DFT results

* clean Cu(111) vs. amorphous Al2O3 with 7.2 OH/nm², initial uptake of dimethylbis(methylcyclopentadienyl)hafnium with no inhibitor, 10 Pa precursor partial pressure: transition-state theory on r2SCAN+rVV10 (no better than guessing on published processes) (remark: this method missed its lab check on sticking probabilities; first steps on ideal surfaces, not a film's selectivity; one patch of a glass that a learned potential made; the limits are for a further step that takes 1 s or no time; the slab has a lower form; this approach missed its lab check on selectivity; uptake on Cu(111) may be too high) lower limit of log10 of the uptake-rate ratio Cu(111)/Al2O3 at 150 °C -4.6, lower limit of log10 of the uptake-rate ratio Cu(111)/Al2O3 at 250 °C -4.3, lower limit of log10 of the uptake-rate ratio Cu(111)/Al2O3 at 350 °C -3.5, upper limit of the log10 uptake-rate ratio Cu(111)/Al2O3 at 150 °C 0.0, upper limit of the log10 uptake-rate ratio Cu(111)/Al2O3 at 250 °C -1.9, upper limit of the log10 uptake-rate ratio Cu(111)/Al2O3 at 350 °C -1.7